CaCoSb₂ (P4/nmm), at 6 GPa
functional: DFT (LDA)
total magnetic moment per atom: 0.1 μ_B/atom

Sr₂CoO₃Cl (P4/nmm), spins ferromagnetic
functional: DFT (r2SCAN)
remark: doubtful: the run may have ended in a false, metastable or unconverged electronic or spin state
total magnetic moment per atom: 0.5 μ_B/atom